Relaxed structures from a DFT study of the reaction Ga-O-H* + Zr(NMe2)4 → Ga-O-Zr(NMe2)3* + HNMe2 (next cycle's ligand exchange; following O-H* + GaMe3 → O-GaMe2* + CH4 and then O-GaMe2* + H2O → O-GaMe(OH)* + CH4 and then O-GaMe(OH)* + H2O → O-Ga(OH)2* + CH4; the grafted Ga is bonded to one O and one OH of the surface) on α-cristobalite SiO2(101) with 4.9 single silanols per nm²

They can include metastable forms, forms that only their symmetry keeps from distorting, and reference structures, such as a clean host or a free molecule. Many lattices were held, and may come from another functional. Learned potentials proposed many of the starting structures, and made any amorphous part.

A slab (1 Ga, 17 H, 66 O and 32 Si atoms), relaxed in r2SCAN+rVV10 with the first 40 atoms held:
116
Lattice="12.8567 0 0 -2.0524 12.6918 0 0 0 30" pbc="T T F"
H 7.08 2.814 6
H 3.353 5.987 6
H -0.375 9.16 6
H 8.755 12.333 6
H 1.73 0.184 6.474
H 10.859 3.357 6.474
H 7.132 6.53 6.474
H 3.405 9.703 6.474
O 5.86 1.102 7.332
O 2.133 4.275 7.332
O 11.262 7.448 7.332
O 7.535 10.621 7.332
Si 6.589 2.542 7.355
Si 2.862 5.715 7.355
Si -0.866 8.888 7.355
Si 8.264 12.061 7.355
Si 2.254 0.294 7.843
O 9.266 0.518 7.774
Si 11.383 3.467 7.843
O 5.539 3.691 7.774
Si 7.656 6.64 7.843
O 1.812 6.864 7.774
Si 3.929 9.813 7.843
O 10.942 10.037 7.774
O 0 2.816 7.898
O 9.129 5.989 7.898
O 5.402 9.162 7.898
O 1.675 12.335 7.898
Si 5.232 0.017 8.345
O 2.383 1.84 8.29
Si 1.505 3.19 8.345
O 11.512 5.013 8.29
Si 10.634 6.363 8.345
O 7.785 8.186 8.29
Si 6.907 9.536 8.345
O 4.058 11.358 8.29
O 7.806 2.577 8.414
O 4.078 5.75 8.414
O 0.351 8.923 8.414
O 9.48 12.096 8.414
Si 1.645 8.063 8.846
Si 10.779 11.238 8.849
Si 9.107 1.72 8.853
O 10.409 2.674 8.867
Si 5.378 4.897 8.862
O 6.685 5.846 8.864
O 2.955 9.014 8.869
O -0.774 12.193 8.865
O 5.247 0.659 9.829
O 1.547 3.821 9.829
O 10.652 7.006 9.824
O 6.967 10.144 9.837
O 1.396 7.46 10.322
O 10.563 10.656 10.337
O 8.925 1.148 10.359
O 5.182 4.388 10.386
O 0.088 2.142 11.222
O 9.227 5.312 11.232
O 5.52 8.446 11.241
O 1.746 11.65 11.191
Si 4.563 0.38 11.263
Si 0.881 3.555 11.271
Si 9.995 6.741 11.269
Si 6.316 9.853 11.277
O -0.142 4.76 11.604
O 8.967 7.933 11.629
O 5.282 11.069 11.577
O 3.578 1.586 11.663
Si 1.903 7.66 11.842
Si 9.416 1.352 11.891
Si 5.643 4.566 11.934
Si 11.078 10.85 11.86
O 3.372 7.016 12.014
O -0.316 10.201 12.039
O 10.885 0.751 12.147
O 7.124 3.961 12.141
O 2.065 9.222 12.208
O -1.641 12.415 12.239
O 9.478 2.907 12.305
Si 1.221 10.603 12.333
O 5.755 0.356 12.379
Si 12.446 1.103 12.37
O 2.023 3.554 12.414
Si 8.674 4.308 12.387
O 5.725 6.111 12.424
O 11.163 6.75 12.385
Si 4.871 7.486 12.383
O 7.44 9.884 12.435
Si -0.382 5.882 12.748
Si 5.054 12.232 12.655
O 8.364 0.521 12.822
Si 3.351 2.715 12.816
O 0.884 6.888 12.836
Si 8.797 9.054 12.796
O 10.028 10.098 12.825
O 4.619 3.721 12.855
O -0.168 1.783 13.831
O 8.881 5.012 13.841
O 4.968 8.356 13.756
O 1.457 11.264 13.765
O 4.711 11.443 14.101
H 0.734 1.714 14.181
H 9.792 5.059 14.167
O -0.727 5.162 14.168
H 5.118 10.56 14.197
O 3.018 2.063 14.252
H -0.374 4.275 14.31
H 8.42 7.449 14.3
O 8.688 8.373 14.256
H 4.245 8.462 14.399
H 3.644 1.472 14.725
Ga 2.839 11.347 14.913
O 4.692 0.291 15.641
O 3.313 9.749 15.635
H 2.599 9.327 16.121
H 5.377 0.569 16.255

A slab (8 C, 1 Ga, 41 H, 4 N, 66 O, 32 Si and 1 Zr atoms), relaxed in r2SCAN+rVV10 with the first 40 atoms held:
153
Lattice="12.8567 0 0 -2.0524 12.6918 0 0 0 30" pbc="T T F"
H 7.08 2.814 6
H 3.353 5.987 6
H -0.375 9.16 6
H 8.755 12.333 6
H 1.73 0.184 6.474
H 10.859 3.357 6.474
H 7.132 6.53 6.474
H 3.405 9.703 6.474
O 5.86 1.102 7.332
O 2.133 4.275 7.332
O 11.262 7.448 7.332
O 7.535 10.621 7.332
Si 6.589 2.542 7.355
Si 2.862 5.715 7.355
Si -0.866 8.888 7.355
Si 8.264 12.061 7.355
Si 2.254 0.294 7.843
O 9.266 0.518 7.774
Si 11.383 3.467 7.843
O 5.539 3.691 7.774
Si 7.656 6.64 7.843
O 1.812 6.864 7.774
Si 3.929 9.813 7.843
O 10.942 10.037 7.774
O 0 2.816 7.898
O 9.129 5.989 7.898
O 5.402 9.162 7.898
O 1.675 12.335 7.898
Si 5.232 0.017 8.345
O 2.383 1.84 8.29
Si 1.505 3.19 8.345
O 11.512 5.013 8.29
Si 10.634 6.363 8.345
O 7.785 8.186 8.29
Si 6.907 9.536 8.345
O 4.058 11.358 8.29
O 7.806 2.577 8.414
O 4.078 5.75 8.414
O 0.351 8.923 8.414
O 9.48 12.096 8.414
Si 9.109 1.721 8.85
Si 1.645 8.063 8.848
Si 10.781 11.238 8.849
O 10.409 2.678 8.867
Si 5.377 4.895 8.861
O 6.683 5.847 8.865
O 2.954 9.014 8.869
O -0.773 12.194 8.866
O 5.26 0.664 9.822
O 1.543 3.837 9.82
O 10.645 7.012 9.823
O 6.932 10.131 9.847
O 1.4 7.458 10.324
O 10.569 10.661 10.339
O 8.941 1.145 10.354
O 5.19 4.364 10.381
O 0.106 2.151 11.221
O 9.195 5.348 11.232
O 1.788 11.65 11.212
Si 4.577 0.393 11.256
Si 0.884 3.572 11.264
Si 9.988 6.764 11.272
O 5.489 8.478 11.326
Si 6.301 9.876 11.306
O 3.571 1.598 11.61
O -0.148 4.766 11.603
O 8.975 7.966 11.64
O 5.288 11.108 11.623
Si 1.911 7.653 11.845
Si 9.447 1.374 11.877
Si 5.655 4.543 11.926
Si -1.749 10.86 11.855
O 3.374 6.994 12.017
O -0.288 10.207 12.019
O 10.91 0.765 12.148
O 7.134 3.93 12.152
O 2.087 9.212 12.212
O -1.613 12.425 12.231
O 9.52 2.937 12.26
Si 1.25 10.598 12.347
O 5.771 0.425 12.367
Si 12.473 1.112 12.371
O 2.039 3.584 12.394
Si 8.682 4.315 12.374
O 5.744 6.089 12.397
O 11.155 6.751 12.388
Si 4.866 7.452 12.429
O 7.453 9.92 12.437
Si -0.385 5.887 12.749
Si 5.064 12.3 12.673
O 8.387 0.578 12.824
Si 3.345 2.707 12.78
O 0.882 6.89 12.835
Si 8.811 9.095 12.8
O 10.057 10.118 12.83
O 4.637 3.694 12.859
O -0.135 1.79 13.832
O 8.877 4.985 13.844
O 1.461 11.243 13.783
O 4.984 8.138 13.891
H 9.789 5.112 14.146
H 0.774 1.736 14.171
O 3.015 2.02 14.196
O -0.729 5.164 14.167
O 4.71 11.615 14.152
H -0.38 4.274 14.304
O 8.711 8.441 14.274
H 8.198 7.633 14.368
H 4.26 8.566 14.383
H 5.206 10.832 14.437
H 3.63 1.357 14.632
H 5.468 2.708 15.001
H 7.859 2.83 14.957
Ga 2.801 11.482 14.979
H 6.58 4.847 15.298
O 4.673 0.458 15.563
H 7.265 1.289 15.628
O 3.43 9.899 15.626
C 7.303 2.37 15.782
N 5.934 2.901 15.885
H 4.935 4.747 15.98
C 5.952 4.36 16.054
H 2.865 9.504 16.296
H 1.346 2.976 16.402
H 0.607 11.764 16.476
H 7.831 2.572 16.716
H 1.722 1.301 16.841
H 6.353 4.606 17.042
C 1.75 2.334 17.204
H 2.808 4.798 17.256
Zr 4.64 1.368 17.395
H 1.133 10.379 17.471
C 0.797 11.436 17.505
N 3.096 2.721 17.563
C 3.149 4.085 18.028
H -0.182 11.415 18.014
H 1.062 2.4 18.063
H 4.778 12.32 18.061
N 1.745 12.291 18.176
H 4.168 4.37 18.31
H 8.167 0.747 18.403
C 7.16 0.437 18.728
N 6.213 1.531 18.712
H 2.508 4.24 18.912
H 7.59 3.046 19.272
H 2.366 10.789 19.543
C 1.959 11.817 19.529
C 6.617 2.618 19.57
H 5.879 3.427 19.55
H 7.26 0 19.734
H 1.019 11.791 20.106
H 2.659 12.465 20.06
H 6.719 2.293 20.618

A slab (8 C, 1 Ga, 41 H, 4 N, 66 O, 32 Si and 1 Zr atoms), relaxed in r2SCAN+rVV10 with the first 40 atoms held:
153
Lattice="12.8567 0 0 -2.0524 12.6918 0 0 0 30" pbc="T T F"
H 7.08 2.814 6
H 3.353 5.987 6
H -0.375 9.16 6
H 8.755 12.333 6
H 1.73 0.184 6.474
H 10.859 3.357 6.474
H 7.132 6.53 6.474
H 3.405 9.703 6.474
O 5.86 1.102 7.332
O 2.133 4.275 7.332
O 11.262 7.448 7.332
O 7.535 10.621 7.332
Si 6.589 2.542 7.355
Si 2.862 5.715 7.355
Si -0.866 8.888 7.355
Si 8.264 12.061 7.355
Si 2.254 0.294 7.843
O 9.266 0.518 7.774
Si 11.383 3.467 7.843
O 5.539 3.691 7.774
Si 7.656 6.64 7.843
O 1.812 6.864 7.774
Si 3.929 9.813 7.843
O 10.942 10.037 7.774
O 0 2.816 7.898
O 9.129 5.989 7.898
O 5.402 9.162 7.898
O 1.675 12.335 7.898
Si 5.232 0.017 8.345
O 2.383 1.84 8.29
Si 1.505 3.19 8.345
O 11.512 5.013 8.29
Si 10.634 6.363 8.345
O 7.785 8.186 8.29
Si 6.907 9.536 8.345
O 4.058 11.358 8.29
O 7.806 2.577 8.414
O 4.078 5.75 8.414
O 0.351 8.923 8.414
O 9.48 12.096 8.414
Si 9.106 1.721 8.848
Si 10.777 11.237 8.849
O 10.409 2.676 8.865
Si 5.377 4.893 8.857
O 6.682 5.846 8.867
Si 1.647 8.068 8.851
O 2.959 9.012 8.868
O -0.774 12.19 8.867
O 5.34 0.662 9.816
O 10.667 7.008 9.816
O 6.909 10.135 9.847
O 1.525 3.789 9.854
O 8.916 1.147 10.342
O 10.544 10.657 10.337
O 5.169 4.347 10.366
O 1.406 7.518 10.35
O 1.853 11.584 11.089
Si 4.661 0.318 11.23
O 9.205 5.339 11.233
O 0.083 2.125 11.288
Si 0.894 3.526 11.32
Si 10.019 6.741 11.26
Si 6.316 9.871 11.323
O 5.576 8.431 11.36
O 3.597 1.496 11.546
O 9.008 7.946 11.614
O -0.078 4.75 11.712
O 5.277 11.052 11.698
Si -1.747 10.827 11.844
Si 9.421 1.352 11.865
Si 5.665 4.478 11.904
Si 1.94 7.692 11.867
O -0.265 10.203 11.945
O 3.405 7.028 11.983
O 10.871 0.682 12.081
O 7.154 3.876 12.066
O 9.549 2.914 12.261
O 2.098 9.244 12.31
Si 1.26 10.633 12.272
O -1.636 12.385 12.26
O 5.776 0.32 12.403
Si 12.407 1.056 12.389
O 2.062 3.431 12.449
Si 8.694 4.278 12.352
O 5.745 6.014 12.41
O 11.192 6.74 12.362
Si 4.91 7.402 12.429
O 7.515 9.944 12.408
Si 3.408 2.582 12.729
O 8.36 0.6 12.815
O 4.645 3.61 12.822
Si -0.341 5.922 12.808
Si 8.823 9.065 12.768
O 10.125 10.021 12.846
Si 5.096 12.234 12.791
O 0.929 6.919 12.86
O 1.395 11.488 13.626
H 3.245 0.715 13.842
O 8.97 4.891 13.837
O 12.514 1.656 13.893
O 4.993 8.035 13.923
H 8.716 5.806 14.015
O 3.229 1.665 14.097
O 8.591 8.301 14.191
H 0.521 1.889 14.253
O -0.578 5.339 14.297
H 4.243 8.556 14.263
O 5.031 11.66 14.306
H 11.402 4.972 14.462
H 4.509 10.863 14.525
H 6.179 2.213 14.64
H 7.727 8.444 14.593
H -0.766 12.205 14.838
H 6.363 3.945 14.909
H 0.896 3.837 15.33
O 3.153 9.807 15.3
Ga 2.007 11.258 15.335
C 6.237 2.978 15.419
H 5.959 0.09 15.469
H 2.607 4.155 15.663
H -1.042 10.675 15.686
C -0.752 11.728 15.818
O 5.069 0.053 15.851
H 7.158 2.81 16.006
C 1.663 3.831 16.114
N 5.056 2.97 16.248
H 3.44 9.551 16.183
N 0.574 11.864 16.447
H -1.515 12.206 16.44
H -0.247 1.998 16.619
H 5.021 5.052 16.622
Zr 3.626 1.545 16.664
N 1.81 2.528 16.742
H 1.362 4.599 16.847
C 5.049 4.093 17.167
C 0.568 2.107 17.352
H 0.222 10.178 17.715
H 4.17 4.062 17.821
H 5.943 4.105 17.813
C 0.545 11.228 17.775
H 0.687 1.145 17.863
H 0.227 2.836 18.107
H 5.989 0.833 18.22
H 1.531 11.276 18.244
H -0.157 11.752 18.436
N 3.983 1.291 18.673
C 5.323 0.918 19.084
H 2.127 1.799 19.51
H 3.282 12.64 19.613
C 3.12 1.464 19.816
H 5.756 1.662 19.771
H 3.004 0.528 20.39
H 3.525 2.215 20.515

A slab (8 C, 1 Ga, 41 H, 4 N, 66 O, 32 Si and 1 Zr atoms), relaxed in r2SCAN+rVV10 with the first 40 atoms held:
153
Lattice="12.8567 0 0 -2.0524 12.6918 0 0 0 30" pbc="T T F"
H 7.08 2.814 6
H 3.353 5.987 6
H -0.375 9.16 6
H 8.755 12.333 6
H 1.73 0.184 6.474
H 10.859 3.357 6.474
H 7.132 6.53 6.474
H 3.405 9.703 6.474
O 5.86 1.102 7.332
O 2.133 4.275 7.332
O 11.262 7.448 7.332
O 7.535 10.621 7.332
Si 6.589 2.542 7.355
Si 2.862 5.715 7.355
Si -0.866 8.888 7.355
Si 8.264 12.061 7.355
Si 2.254 0.294 7.843
O 9.266 0.518 7.774
Si 11.383 3.467 7.843
O 5.539 3.691 7.774
Si 7.656 6.64 7.843
O 1.812 6.864 7.774
Si 3.929 9.813 7.843
O 10.942 10.037 7.774
O 0 2.816 7.898
O 9.129 5.989 7.898
O 5.402 9.162 7.898
O 1.675 12.335 7.898
Si 5.232 0.017 8.345
O 2.383 1.84 8.29
Si 1.505 3.19 8.345
O 11.512 5.013 8.29
Si 10.634 6.363 8.345
O 7.785 8.186 8.29
Si 6.907 9.536 8.345
O 4.058 11.358 8.29
O 7.806 2.577 8.414
O 4.078 5.75 8.414
O 0.351 8.923 8.414
O 9.48 12.096 8.414
Si 9.101 1.721 8.842
O 10.41 2.669 8.866
Si 5.378 4.892 8.858
O 6.682 5.846 8.866
Si 1.646 8.068 8.851
O 2.959 9.01 8.869
Si 10.779 11.24 8.85
O -0.772 12.192 8.866
O 5.344 0.655 9.817
O 1.554 3.795 9.847
O 10.661 6.995 9.828
O 6.919 10.12 9.853
O 8.855 1.142 10.324
O 10.563 10.68 10.348
O 5.185 4.337 10.365
O 1.39 7.523 10.352
O 1.918 11.543 11.113
Si 4.701 0.291 11.244
O 0.12 2.089 11.23
O 9.265 5.262 11.222
Si 0.94 3.482 11.306
Si 10.028 6.691 11.279
Si 6.352 9.83 11.337
O 5.593 8.399 11.358
O 3.622 1.45 11.577
O -0.057 4.682 11.719
O 9.012 7.872 11.682
O 5.309 11.005 11.728
Si 9.43 1.303 11.821
O 10.889 0.623 11.907
Si 5.691 4.462 11.901
O 3.412 6.997 11.933
Si 1.949 7.667 11.862
O -0.236 10.22 11.941
Si -1.723 10.832 11.855
O 7.179 3.851 12.059
Si 12.393 1.037 12.322
O 9.589 2.857 12.252
Si 8.721 4.224 12.347
O 2.096 9.205 12.349
Si 1.291 10.615 12.298
O -1.627 12.383 12.319
O 5.835 0.308 12.398
O 2.102 3.395 12.434
O 5.755 5.995 12.411
O 11.211 6.663 12.379
Si 4.908 7.374 12.417
O 7.553 9.881 12.414
Si 3.449 2.555 12.744
O 8.422 0.543 12.82
O 4.676 3.594 12.821
Si -0.314 5.864 12.795
Si 8.873 9.032 12.815
O 10.159 10.008 12.838
Si 5.136 12.199 12.804
O 0.956 6.86 12.858
O 1.42 11.475 13.648
O 12.486 1.667 13.819
O 8.851 4.887 13.824
H 3.255 0.728 13.891
O 4.936 7.991 13.915
H 12.045 2.51 13.972
O 3.335 1.675 14.137
H 9.734 5.08 14.164
H 4.195 8.528 14.244
O -0.67 5.23 14.255
O 8.771 8.41 14.304
O 5.047 11.647 14.326
H 8.108 7.732 14.461
H 4.538 10.842 14.539
H 6.188 2.142 14.573
H 0.056 4.994 14.844
H 1.47 3.84 14.917
H 6.55 3.845 14.864
H -0.721 12.504 14.896
C 6.378 2.878 15.359
O 3.116 9.809 15.355
Ga 2.017 11.293 15.367
H 6.026 0.058 15.507
H 3.032 4.38 15.538
H -1.07 10.934 15.647
C 2.037 4.043 15.845
C -0.723 11.959 15.84
O 5.141 0.046 15.904
H 7.324 2.613 15.865
H 3.447 9.59 16.233
N 5.272 2.952 16.286
H 0.1 2.259 16.395
H 1.554 4.882 16.382
N 0.61 11.987 16.469
H -1.454 12.437 16.5
Zr 3.771 1.602 16.697
N 2.122 2.863 16.668
H 5.507 5.014 16.68
C 0.826 2.491 17.192
C 5.449 4.052 17.216
H 0.12 10.312 17.702
H 0.905 1.604 17.833
H 0.394 3.297 17.81
H 6.375 3.951 17.805
C 0.535 11.327 17.784
H 4.61 4.112 17.916
H 1.526 11.266 18.242
H 5.576 0.138 18.51
H -0.106 11.9 18.464
N 3.934 1.441 18.741
C 5.014 0.651 19.298
H 2.445 2.782 19.353
C 3.216 2.14 19.783
H 5.728 1.277 19.858
H 2.588 12.577 20
H 3.893 2.776 20.378
H 2.735 1.441 20.489

A slab (8 C, 1 Ga, 41 H, 4 N, 66 O, 32 Si and 1 Zr atoms), relaxed in r2SCAN+rVV10 with the first 40 atoms held:
153
Lattice="12.8567 0 0 -2.0524 12.6918 0 0 0 30" pbc="T T F"
H 7.08 2.814 6
H 3.353 5.987 6
H -0.375 9.16 6
H 8.755 12.333 6
H 1.73 0.184 6.474
H 10.859 3.357 6.474
H 7.132 6.53 6.474
H 3.405 9.703 6.474
O 5.86 1.102 7.332
O 2.133 4.275 7.332
O 11.262 7.448 7.332
O 7.535 10.621 7.332
Si 6.589 2.542 7.355
Si 2.862 5.715 7.355
Si -0.866 8.888 7.355
Si 8.264 12.061 7.355
Si 2.254 0.294 7.843
O 9.266 0.518 7.774
Si 11.383 3.467 7.843
O 5.539 3.691 7.774
Si 7.656 6.64 7.843
O 1.812 6.864 7.774
Si 3.929 9.813 7.843
O 10.942 10.037 7.774
O 0 2.816 7.898
O 9.129 5.989 7.898
O 5.402 9.162 7.898
O 1.675 12.335 7.898
Si 5.232 0.017 8.345
O 2.383 1.84 8.29
Si 1.505 3.19 8.345
O 11.512 5.013 8.29
Si 10.634 6.363 8.345
O 7.785 8.186 8.29
Si 6.907 9.536 8.345
O 4.058 11.358 8.29
O 7.806 2.577 8.414
O 4.078 5.75 8.414
O 0.351 8.923 8.414
O 9.48 12.096 8.414
Si 9.104 1.72 8.847
Si 1.645 8.067 8.848
Si 10.777 11.239 8.846
O 10.407 2.675 8.866
Si 5.375 4.895 8.86
O 6.686 5.84 8.867
O 2.959 9.009 8.868
O -0.774 12.191 8.865
O 5.358 0.663 9.812
O 10.656 6.988 9.829
O 6.947 10.126 9.847
O 1.541 3.787 9.856
O 8.898 1.14 10.338
O 1.379 7.512 10.339
O 10.543 10.66 10.332
O 5.149 4.38 10.38
O 1.86 11.584 11.069
Si 4.68 0.307 11.223
O 0.055 2.139 11.251
Si 0.904 3.515 11.316
O 9.249 5.319 11.299
Si 10.044 6.733 11.293
O 5.645 8.384 11.339
Si 6.368 9.833 11.323
O 3.625 1.491 11.538
O -0.045 4.754 11.717
O 9.029 7.929 11.662
O 5.302 11.002 11.669
Si 1.944 7.697 11.842
Si -1.739 10.851 11.831
Si 9.405 1.322 11.861
Si 5.629 4.503 11.922
O 3.411 7.033 11.907
O -0.262 10.216 11.925
O 10.866 0.675 12.055
O 7.119 3.887 12.055
O -1.617 12.416 12.227
O 9.498 2.882 12.282
O 2.103 9.248 12.27
Si 1.265 10.635 12.254
O 5.8 0.289 12.392
Si 12.399 1.067 12.358
Si 8.659 4.257 12.361
O 11.232 6.734 12.378
Si 4.889 7.432 12.417
O 7.543 9.917 12.428
O 2.052 3.368 12.462
O 5.697 6.023 12.481
Si 3.417 2.549 12.739
O 8.365 0.543 12.815
O 4.625 3.612 12.837
Si -0.298 5.921 12.816
Si 8.869 9.064 12.813
O 10.129 10.078 12.844
Si 5.103 12.171 12.763
O 0.967 6.92 12.864
O 1.409 11.484 13.61
H 3.304 0.658 13.836
O 8.854 4.959 13.832
O 4.861 8.214 13.84
O 12.49 1.684 13.858
O 3.294 1.61 14.097
H 0.496 1.911 14.223
O -0.503 5.328 14.309
H 8.626 7.432 14.304
O 8.73 8.388 14.276
H 4.019 8.47 14.266
H 5.012 10.57 14.34
O 4.97 11.533 14.256
H 6.161 1.927 14.516
H 11.486 4.952 14.493
H 8.399 4.527 14.564
H 6.479 3.638 14.771
H -0.75 12.299 14.755
H 1.229 3.914 15.248
C 6.347 2.672 15.293
Ga 1.927 11.113 15.335
O 2.729 9.471 15.352
H 3.921 12.46 15.522
H 2.955 4.093 15.623
H -1.179 10.816 15.62
C -0.806 11.843 15.744
H 7.307 2.424 15.787
O 3.031 12.512 15.902
C 1.974 3.864 16.054
N 5.257 2.742 16.228
H 2.76 9.075 16.228
H -1.545 12.394 16.334
N 0.511 11.875 16.404
H -0.103 2.243 16.567
H 5.446 4.81 16.638
Zr 3.714 1.419 16.654
N 1.994 2.568 16.715
H 1.722 4.673 16.76
C 5.437 3.838 17.161
C 0.71 2.277 17.311
H 6.386 3.755 17.719
H -0.007 10.219 17.651
C 0.396 11.24 17.728
H 0.724 1.311 17.828
H 4.625 3.866 17.894
H 0.43 3.041 18.056
H 1.37 11.207 18.223
H 6.012 0.571 18.256
H -0.282 11.812 18.376
N 4.045 1.202 18.669
C 5.356 0.766 19.109
H 2.217 1.859 19.465
H 5.84 1.529 19.74
H 3.248 12.533 19.708
C 3.194 1.503 19.796
H 3.039 0.617 20.436
H 3.636 2.284 20.437

A slab (8 C, 1 Ga, 41 H, 4 N, 66 O, 32 Si and 1 Zr atoms), relaxed in r2SCAN+rVV10 with the first 40 atoms held:
153
Lattice="12.8567 0 0 -2.0524 12.6918 0 0 0 30" pbc="T T F"
H 7.08 2.814 6
H 3.353 5.987 6
H -0.375 9.16 6
H 8.755 12.333 6
H 1.73 0.184 6.474
H 10.859 3.357 6.474
H 7.132 6.53 6.474
H 3.405 9.703 6.474
O 5.86 1.102 7.332
O 2.133 4.275 7.332
O 11.262 7.448 7.332
O 7.535 10.621 7.332
Si 6.589 2.542 7.355
Si 2.862 5.715 7.355
Si -0.866 8.888 7.355
Si 8.264 12.061 7.355
Si 2.254 0.294 7.843
O 9.266 0.518 7.774
Si 11.383 3.467 7.843
O 5.539 3.691 7.774
Si 7.656 6.64 7.843
O 1.812 6.864 7.774
Si 3.929 9.813 7.843
O 10.942 10.037 7.774
O 0 2.816 7.898
O 9.129 5.989 7.898
O 5.402 9.162 7.898
O 1.675 12.335 7.898
Si 5.232 0.017 8.345
O 2.383 1.84 8.29
Si 1.505 3.19 8.345
O 11.512 5.013 8.29
Si 10.634 6.363 8.345
O 7.785 8.186 8.29
Si 6.907 9.536 8.345
O 4.058 11.358 8.29
O 7.806 2.577 8.414
O 4.078 5.75 8.414
O 0.351 8.923 8.414
O 9.48 12.096 8.414
Si 9.111 1.722 8.847
Si 1.646 8.065 8.847
Si 10.772 11.237 8.843
O 10.409 2.681 8.865
Si 5.376 4.892 8.857
O 6.681 5.846 8.867
O 2.956 9.014 8.869
O -0.773 12.184 8.869
O 5.278 0.651 9.832
O 1.57 3.825 9.828
O 10.675 7.006 9.825
O 6.924 10.131 9.851
O 8.968 1.141 10.346
O 1.407 7.471 10.329
O 10.48 10.653 10.316
O 5.182 4.322 10.359
O 0.196 2.083 11.211
O 9.249 5.306 11.21
O 1.873 11.579 11.189
Si 4.647 0.329 11.284
Si 0.952 3.513 11.28
Si 10.038 6.719 11.274
Si 6.352 9.87 11.339
O 5.569 8.455 11.362
O 3.603 1.493 11.683
O -0.097 4.685 11.653
O 9.018 7.903 11.665
O 5.346 11.076 11.73
Si 1.958 7.637 11.838
O -0.277 10.111 11.761
Si -1.735 10.794 11.791
Si 9.503 1.36 11.859
Si 5.692 4.468 11.89
O 3.426 6.982 11.953
O 10.967 0.73 12.105
O 7.182 3.864 12.054
O 9.604 2.923 12.249
O -1.568 12.345 12.213
Si 12.532 1.042 12.345
Si 8.714 4.269 12.338
O 2.085 9.186 12.276
Si 1.201 10.553 12.262
O 5.823 0.359 12.405
O 2.107 3.516 12.412
O 5.775 6.012 12.363
O 11.211 6.689 12.389
Si 4.928 7.395 12.412
O 7.551 9.908 12.428
O 8.453 0.595 12.816
Si 3.411 2.636 12.819
O 4.7 3.619 12.846
Si -0.324 5.839 12.762
O 0.941 6.848 12.831
Si 8.873 9.048 12.807
O 10.155 10.031 12.838
Si 5.138 12.286 12.779
O 1.125 11.249 13.688
O -0.079 1.705 13.817
O 8.846 4.955 13.812
O 4.973 8.068 13.877
H 0.837 1.668 14.138
H 9.745 5.048 14.155
O -0.619 5.163 14.217
O 3.062 2.009 14.268
H -0.339 4.246 14.323
H 8.328 7.532 14.335
O 8.754 8.394 14.286
O 4.906 11.744 14.305
H 3.403 5.483 14.479
H 3.828 9.37 14.454
H 3.634 1.345 14.718
H 4.555 7.576 14.724
H 5.631 11.246 14.695
H 0.457 8.717 14.935
H 2.077 6.45 15.115
O 3.198 9.608 15.163
Ga 2.025 11.08 15.242
C 3.013 5.95 15.397
H -0.748 9.917 15.408
H 5.494 0.18 15.539
H 5.673 5.694 15.648
O 4.557 0.069 15.748
C 0.022 9.238 15.796
N 3.964 6.907 15.968
H 2.768 5.142 16.101
H -0.469 8.495 16.43
C 5.162 6.234 16.46
H 5.521 9.714 16.466
N 1.077 9.965 16.537
H 5.865 6.967 16.868
Zr 2.905 8.498 16.974
H 4.935 5.5 17.247
H -0.287 11.372 17.372
C 5.451 10.029 17.513
H 5.481 11.13 17.544
C 0.512 10.686 17.684
H 6.349 9.655 18.026
N 4.24 9.508 18.126
H 1.294 11.275 18.17
N 1.691 7.516 18.315
H -0.379 7.865 18.284
H 0.093 9.992 18.421
H 0.075 6.172 18.528
H 3.691 6.891 18.705
H 2.49 5.595 18.803
C 0.354 7.213 18.758
C 2.654 6.664 19.006
C 4.17 9.807 19.54
H 4.184 10.894 19.717
H 0.257 7.34 19.849
H 3.247 9.408 19.969
H 2.616 6.817 20.096
H 5.021 9.375 20.089
